Computed values

compound & case & theory & remark & transition level above valence band of amorphous ZrO2 (0/-2) [eV] & transition level below conduction band of amorphous ZrO2 (0/-2) [eV] & transition level above valence band of amorphous Al2O3 (0/-2) [eV] & transition level below conduction band of amorphous Al2O3 (0/-2) [eV] \\
\hline
oxygen interstitial close to the amorphous ZrO2/amorphous Al2O3 interface & amorphous Al2O3 side of interface 1, depth 1.5 Å, bound to 1 Al and 3 Zr in the +2 charge state, 3 Al and 1 Zr in the -2 state & HSE & one site in one model; includes a wider rearrangement of the stack; not converged with the cell's size; this method missed its lab check & 1.52 & 3.55 & 1.51 & 3.92 \\